Computed values

DD-PBE0 on HSE06 geometries predicts that hydrogen at an interstitial site (H_i) in monoclinic ZrO2 (charge 0, spin 1/2, about C1 symmetry, nucleus: Zr with 7 O at 2.13 to 2.26 Å and 1 H at 2.36 Å, with the most spin) (remark: hardly checked against measurements for such a metal; this charge is never the stable one; the orbital term is left out, and may be large; the isotropic part lacks core polarization) has a ⁹¹Zr anisotropic hyperfine coupling constant b (A∥ = a + 2b) of -10.9 MHz. HSE gives titanium at the hafnium position (Ti_Hf) in monoclinic hafnium zirconium oxide (HfZrO4) in Pc (polar orthorhombic phase, Hf and Zr in alternate (001) planes, charge -1, spin 1/2, about C1 symmetry, nucleus: Zr with 7 O at 2.05 to 2.25 Å, 3.42 Å from the atom with the most spin) (remark: hardly checked against measurements for such a metal; the isotropic part lacks core polarization) a ⁹¹Zr anisotropic hyperfine coupling constant b (A∥ = a + 2b) of 0.22 MHz.